Simulation summary

We ran r²SCAN on the (10-11) surface of Cr2GaN (space group P63/mmc) (ending in Ga over Cr and N) and found that its work function is 4.39 eV.
When the (100) surface of Cu3Si (space group Pm-3m) (ending in CuSi over 2 Cu) is calculated with r²SCAN, the work function is 4.90 eV.